Simulation summary

ωB97M-V//r²SCAN+rVV10 predicts that the reaction Ge-H* + Si3H8 → Ge-SiH2(SiH3)* + SiH4 on H-covered Si₀.₅Ge₀.₅(100)-(2×1) in which both atoms of every dimer carry one H each (1.22 nm² cell) (remark: r2SCAN+rVV10 missed its lab check on barriers; one random arrangement of the alloy) has a ΔE‡ (from the adsorbed state) of 2.34 eV and an apparent activation energy relative to the separated reactants of 1.72 eV.
transition-state theory on optB88-vdW//r²SCAN+rVV10 gives the reaction MoF6 → MoF4* + F* + F* at a full inhibitor layer of pyridine (bound by pyridine → C5H4N* + ½ H2; 4.6 per nm²), less one molecule per cell, on clean Mo(110) (1.54 nm² cell, gas at 10 Pa) (remark: not checked against measurements; an unconfirmed saddle; the inhibitors move aside, over an unknown barrier; with estimated vibrations) a common logarithm of the rate coefficient for the reverse process (per second) at 400 °C of 7.8 and a log10(r_fwd / s⁻¹) per site at 400 °C, reverse reaction neglected of 4.1.
ωB97M-V//r²SCAN+rVV10 gives (dimethylamino)dimethyl(3,3,3-trifluoropropyl)silane adsorbed on amorphous HfO₂ surface bearing 6.7 OH groups per nm² (1.19 nm² cell) (remark: not checked against measurements; one patch of a glass that a learned potential made) an adsorption energy for molecular (undissociated) adsorption, negative if favorable of -1.51 eV.
transition-state theory on r²SCAN+rVV10 predicts that the reaction Ru(EtCp)* + H2 → RuH(EtCp)* + H* (with that H on an atom that held the fragment) on amorphous Si3N4 with 4.3 NH2 and 4.3 NH per nm², carrying the product of N-H* + Ru(EtCp)(NC4H4) → N-Ru(EtCp)* + pyrrole (1.16 nm² cell, gas at 10 Pa) (remark: not checked against measurements; a higher saddle may lie on the way; a lower path may exist; its edge-sharing tetrahedra may be unusually reactive; one patch of a glass that a learned potential made; the precursor's own reaction is doubtful; the product can fall back, so it assumes a further step that takes 1 s; the slab has a lower form) has a common logarithm of the net per-site reaction rate in s⁻¹ at 150 °C, competition from other reactions ignored of -9.5, a common logarithm of the net per-site reaction rate in s⁻¹ at 250 °C, competition from other reactions ignored of -9.8, a common logarithm of the net per-site reaction rate in s⁻¹ at 350 °C, competition from other reactions ignored of -9.9 and a common logarithm of the net per-site reaction rate in s⁻¹ at 450 °C, competition from other reactions ignored of -10.1.
transition-state theory on rev-vdW-DF2//r²SCAN+rVV10 predicts that the reaction SiH3(NiPr2) → SiH2(NiPr2)* + H* (SiH3(NiPr2) = (diisopropylamino)silane) at a full inhibitor layer of aniline (bound by aniline → C6H6N* + ½ H2; 2.7 per nm²) on clean W(110) (1.48 nm² cell, gas at 10 Pa) (remark: not checked against measurements; a higher saddle may lie on the way; an unconfirmed saddle; with estimated vibrations) has an activation energy for reaction out of the adsorbed state from the Arrhenius equation at 250 °C of 0.26 eV, a log10 of the rate constant from the adsorbed state in s⁻¹ at 250 °C of 10.5, a common logarithm of the rate coefficient for the reverse process (per second) at 250 °C of 10.6 and a decadic logarithm of the reaction probability per incident molecule at 250 °C of 0.0.
transition-state theory on optB88-vdW//r²SCAN+rVV10 predicts that MoCl5 adsorbed on a full inhibitor layer of CF3C2H4SH (bound by CF3C2H4SH → C3H4SF3* + ½ H2; 5.6 per nm²), less one molecule per cell, on clean TiN (100) facet (1.78 nm² cell) (remark: not checked against measurements; its electronic state is in doubt; with estimated vibrations) has a lg(k_des/s⁻¹), molecular desorption, T = 250 °C of 12.2.
r²SCAN+rVV10 gives the reaction Hf(OiPr)4 → Hf(OiPr)3* + OiPr* (Hf(OiPr)4 = tetraisopropoxohafnium) on bare TaN(100) (cubic, distorted) (1.54 nm² cell) (remark: not checked against measurements; a structure isn't fully relaxed; the ideal slab's distortion is peculiar to this cell) a reaction energy with the products still adsorbed, referenced to the separated reactants of -4.11 eV.
transition-state theory on optB88-vdW//r²SCAN+rVV10 predicts that bis(ethylcyclopentadienyl)ruthenium adsorbed on a full inhibitor layer of (3-aminopropyl)triethoxysilane (bound by APTES → SiC9H22NO3* + ½ H2; 1.3 per nm²), less one molecule per cell, on bare Ru(0001) (1.57 nm² cell, gas at 10 Pa) (remark: not checked against measurements; with estimated vibrations) has a log10 of the equilibrium fractional coverage by the intact molecule at 250 °C, ignoring reactions of 0.0.
ωB97M-V//r²SCAN+rVV10 gives the reaction Co(CO)2* + H2 → CoH(CO)2* + H* (with that H on an atom that held the fragment) on amorphous Al2O3 with 7.2 OH per nm², carrying the product of O-H* + CoCp(CO)2 → O-Co(CO)2* + CpH (1.11 nm² cell) (remark: not checked against measurements; one patch of a glass that a learned potential made; the slab has a lower form) a ΔE‡ (from the adsorbed state) of 0.91 eV, an apparent activation energy relative to the separated reactants of 0.80 eV and a reaction energy with the products still adsorbed, referenced to the separated reactants of 0.40 eV.
HSE06-D3(BJ)//r²SCAN+rVV10 predicts that the reaction MoO2(acac)* + H2 → MoHO2* + Hacac on hydroxylated monoclinic ZrO2(-111), with 4.5 bridging OH per nm², carrying the product of O-H* + MoO2(acac)2 → O-MoO2(acac)* + Hacac (1.33 nm² cell) (remark: not checked against measurements) has a ΔE‡ (from the adsorbed state) of 1.51 eV, an apparent activation energy relative to the separated reactants of 1.31 eV, a reaction energy with the products still adsorbed, referenced to the separated reactants of 0.59 eV, an E(separated products) − E(separated reactants) of 1.42 eV and a by-product desorption energy of 0.83 eV.
transition-state theory on ωB97M-V//r²SCAN+rVV10 predicts that the reaction AlHMe2 → AlC2H6* + H* (AlHMe2 = hydridodimethylaluminium) at a full inhibitor layer of (dimethylamino)trimethylsilane (bound by SiMe3(NMe2) + H* → SiC3H9* + C2H7N; 2.8 per nm²), less one molecule per cell, on amorphous SiO₂ surface bearing 4.1 OH groups per nm² (1.45 nm² cell, gas at 10 Pa) (remark: not checked against measurements; one patch of a glass that a learned potential made; the product can fall back, so it assumes a further step that takes 1 s; the slab has a lower form; with estimated vibrations) has a common logarithm of the net per-site reaction rate in s⁻¹ at 150 °C, competition from other reactions ignored of -0.4, a common logarithm of the net per-site reaction rate in s⁻¹ at 250 °C, competition from other reactions ignored of -1.6 and a common logarithm of the net per-site reaction rate in s⁻¹ at 350 °C, competition from other reactions ignored of -3.7.
transition-state theory on HSE06-D3(BJ)//r²SCAN+rVV10 predicts that the reaction N-H* + MoCl5 → N-MoCl4* + HCl at a full inhibitor layer of butanethiol (bound by BuSH + NH2* → C4H9S* + NH3; 3.4 per nm²), less one molecule per cell, on NH₂- and H-passivated Si(100)-(2×1) with one of each on every dimer and the NH₂ groups lined up on a single side of the row (1.18 nm² cell, gas at 10 Pa) (remark: not checked against measurements; from a constrained structure, not a true saddle; the products lie above the transition state; with estimated vibrations) has a log10 of the rate constant from the adsorbed state in s⁻¹ at 400 °C of 7.7.
r²SCAN+rVV10 gives the reaction Ru(chd)(CO)3 → Ru(chd)(CO)2* + CO* (Ru(chd)(CO)3 = tricarbonyl(1,3-cyclohexadiene)ruthenium) at a full inhibitor layer of aniline (bound by aniline → C6H6N* + ½ H2; 5.4 per nm²), less one molecule per cell, on clean Cu(111) (1.48 nm² cell) (remark: not checked against measurements; from a constrained structure, not a true saddle) an apparent activation energy relative to the separated reactants of 2.64 eV, a ΔE‡ (from the adsorbed state) of 3.15 eV and a transition-state energy difference between the inhibited and uninhibited surfaces (inhibited − uninhibited, each at its best site) of 3.69 eV.
transition-state theory on HSE06-D3(BJ)//r²SCAN+rVV10 gives the reaction O-H* + Ru(tmm)(CO)3 → O-Ru(CO)3(tmm·H)* (Ru(tmm)(CO)3 = tricarbonyl(trimethylenemethane)ruthenium) at a full inhibitor layer of butylphosphonic acid (bound by BuPO3H2 → PC4H10O3* + H*; 2.8 per nm²), less one molecule per cell, on Co native oxide surface model: wurtzite CoO(0001), 5.7 OH/nm², all bridging (1.40 nm² cell, gas at 10 Pa) (remark: not checked against measurements; the product can fall back, so it assumes a further step that takes 1 s; the reference layer relaxed to a lower form; with estimated vibrations) a common logarithm of the net per-site reaction rate in s⁻¹ at 150 °C, competition from other reactions ignored of -10.4, a common logarithm of the net per-site reaction rate in s⁻¹ at 250 °C, competition from other reactions ignored of -10.6 and a common logarithm of the net per-site reaction rate in s⁻¹ at 350 °C, competition from other reactions ignored of -11.1.
optB88-vdW//r²SCAN+rVV10 predicts that the reaction Ru(PhEt)* + H2 → RuH(PhEt)* + H* (with that H on an atom that held the fragment) on amorphous MoO3 with 4.1 OH per nm² (a model of molybdenum's native oxide), carrying the product of Ru(PhEt)(Et-chd) → Ru(PhEt)* + Et-chd (1.46 nm² cell) (remark: not checked against measurements; one patch of a glass that a learned potential made; the precursor's own reaction is doubtful) has a reaction energy with the products still adsorbed, referenced to the separated reactants of 0.11 eV.